Simulation summary

According to r2SCAN+U, Li₃TiV₃O₈ [C2/m] has a VB effective density of states at room temperature of 8.1e+19 per cm³, a splitting between the top valence band and the next same-spin band of 0.19 eV and an absolute energy difference between the majority- and minority-spin VBMs of 0.15 eV.